LuCuSb₂ in P4/nmm, r2SCAN structure | LAK | average carrier speed at the Fermi level: 10.6 ×10⁵ m/s
L21 Cu₂HfAl, r2SCAN structure | DFT-PBEsol | average carrier speed at the Fermi level: 7.67 ×10⁵ m/s